Simulation summary

| Crystal | Symmetry | Case | Theory | Remark | Result |
|---|---|---|---|---|---|
| GaPd2Al | #63 | on the lattice of MgPd2Ga | DFT-PBEsol | - | N(E) within ~0.2 eV of E_F 0.357 states/eV per atom |
| LaCaCu2Ga2 | P-3m1 | - | DFT-HSE06 | - | N(E) within ~0.2 eV of E_F 0.650 states/eV per atom |
| AgGdO | #129 | - | PBEsol+U | - | N(E) within ~0.2 eV of E_F 0.122 states/eV per atom; spin polarization near the Fermi level 10.16 %; maximum site-projected spin moment 6.857 μ_B |
| Cu3NiMg2 | #166 | on the lattice of Mg2IrCu3 | DFT (LDA) | - | N(E) within ~0.2 eV of E_F 0.325 states/eV per atom |
| Al4Ti5La | #123 | - | DFT-HSE06 | - | N(E) within ~0.2 eV of E_F 0.640 states/eV per atom |
| V3NbTa | #8 | at 12 GPa | DFT-PBEsol | - | N(E) within ~0.2 eV of E_F 1.439 states/eV per atom |
| Cu5Sr | #216 | - | optB88-vdW | - | N(E) within ~0.2 eV of E_F 0.573 states/eV per atom |
| Ga2Zr3Sc | #115 | - | DFT-r2SCAN | - | N(E) within ~0.2 eV of E_F 0.723 states/eV per atom; direction-averaged Drude plasma frequency 3.190 eV; ħω_p,ab 3.453 eV; c-axis Drude plasma frequency 2.587 eV; ρ × λ (directional average) 18.20 10⁻¹⁶ Ω m²; ρλ figure of merit for basal-plane transport 15.38 10⁻¹⁶ Ω m² |
| Sn2Rh | #225 | on the lattice of PtSn2 | DFT-HSE06 | - | N(E) within ~0.2 eV of E_F 0.333 states/eV per atom; ⟨v_F⟩ 10.04 10⁵ m/s |
| Ba2GeAl | #160 | - | TM | - | N(E) within ~0.2 eV of E_F 0.925 states/eV per atom; ⟨v_F⟩ 2.966 10⁵ m/s |
| AlAgPdHf | #216 | - | DFT-HSE06 | - | N(E) within ~0.2 eV of E_F 0.315 states/eV per atom; ⟨v_F⟩ 6.146 10⁵ m/s; polycrystalline shear modulus in the Voigt-Reuss-Hill approximation 30.52 GPa; E_Hill 85.55 GPa; elastic tensor component C11 160.7 GPa; elastic tensor component C12 137.2 GPa |
| ZrN (zirconium(III) nitride) | #189 | - | DFT-HSE06 | - | N(E) within ~0.2 eV of E_F 0.502 states/eV per atom |
| VNb2TaC4 | #156 | on the lattice of TaNb2SiC4 | DFT-PBEsol | - | N(E) within ~0.2 eV of E_F 0.408 states/eV per atom |
| AlGa2Ti | #119 | - | DFT-r2SCAN | - | N(E) within ~0.2 eV of E_F 0.344 states/eV per atom; ⟨v_F⟩ 5.862 10⁵ m/s; direction-averaged Drude plasma frequency 4.702 eV; ħω_p,ab 4.873 eV; c-axis Drude plasma frequency 4.341 eV; ρ × λ (directional average) 14.30 10⁻¹⁶ Ω m² |
| ZrTiNi2Ge4 | P4mm | - | DFT-HSE06 | doubtful: the cells may be in different spin or electronic states, so their differences needn't come from the stated change | N(E) within ~0.2 eV of E_F 0.428 states/eV per atom |
| AuGeP2 | #122 | - | r2SCAN+SOC | - | N(E) within ~0.2 eV of E_F 0.475 states/eV per atom |
| InCu2Ni | #123 | - | vdW-DF-C09 | - | N(E) within ~0.2 eV of E_F 0.484 states/eV per atom; ⟨v_F⟩ 5.912 10⁵ m/s |
| CoMn | #51 | - | optB88-vdW | - | N(E) within ~0.2 eV of E_F 1.031 states/eV per atom; ⟨v_F⟩ 2.739 10⁵ m/s |
| Rh4Eu2AsP3 | #38 | - | HSEsol | doubtful | N(E) within ~0.2 eV of E_F 0.369 states/eV per atom |
| ScSnO2 | R-3m | on the lattice of InSnO2 | DFT (LDA) | - | N(E) within ~0.2 eV of E_F 0.113 states/eV per atom |
| Sc2GeN | #194 | - | MS-PBEl | - | N(E) within ~0.2 eV of E_F 0.283 states/eV per atom |
| Co2ZrLaGe2 | #164 | - | vdW-DF-cx | - | N(E) within ~0.2 eV of E_F 0.650 states/eV per atom |
| Ni3InN | Pm-3m | - | rMS-RPBEl | - | N(E) within ~0.2 eV of E_F 0.355 states/eV per atom |
| Pb3Ge5 | #38 | - | MN15-L | - | N(E) within ~0.2 eV of E_F 0.172 states/eV per atom |